Calculated properties

Formula & Symmetry & System & Theory & Remark & Result \\
\hline
trigonal ZnMgSSe & No. 156 & at 6 GPa & HSE06@PBE & - & calculated energy band gap 3.30 eV \\
tetragonal tin germanide SnGe3 & No. 115 & - & r2SCAN+rVV10 & - & average DOS within approximately ±0.2 eV of the Fermi level 0.039 states/eV per atom \\
orthorhombic TaNbBi2 intermetallic & No. 44 & - & GGA-PBEsol & - & V/N 22.4 Å³ per atom \\
orthorhombic SnGeO4 & No. 31 & [100] axis strained uniaxially by +4.5% & GGA-PBEsol & - & V/N 10.9 Å³ per atom \\
hexagonal gallium phosphide & - & [11-20] axis strained uniaxially by +1.2% & rVV10 & - & strain energy 1.171 meV/atom; longitudinal stress in uniaxial tension (+) or compression (−) 1.513 GPa \\
FeIr2Ni & P-6m2 & - & SevenNet-l3i5 (machine-learned potential) & without LO-TO splitting & top zone-centre optical mode 401 cm⁻¹ \\
rhombohedral SnPbSeTe & No. 160 & -3.6% (0001) biaxial strain & PET-OMat-S (machine-learned potential) & without LO-TO splitting & top zone-centre optical mode 137 cm⁻¹ \\
NiAs-type SnIr & - & - & GGA-PBE & - & average DOS within approximately ±0.2 eV of the Fermi level 0.416 states/eV per atom; mean Fermi velocity ⟨vF⟩ 7.179 10⁵ m/s \\
monoclinic In6PAs5 & No. 6 & strained +3% in shear between [001] and [100] & GGA-PBEsol & - & strain energy 1.786 meV/atom; shear stress τ 0.695 GPa \\
monoclinic In5P3Sb2 & No. 8 & +3.6% (001) biaxial strain & GGA-PBEsol & - & unit-cell parameter a 14.86 Å; cell parameter along the b axis 4.494 Å; lattice parameter c 10.59 Å; density 5.068 g/cm3; average nearest-neighbor distance 2.631 Å; minimum first-shell coordination distance d_min of P 2.556 Å \\
MgSn2O3 & P21/m & - & GGA-PBEsol & - & V/N 17.7 Å³ per atom \\
HfNbTi2O8 & Cmm2 & +1.5% shear strain between [100] and [001] & GGA-PBEsol & - & magnetization M 0.07 μB per atom \\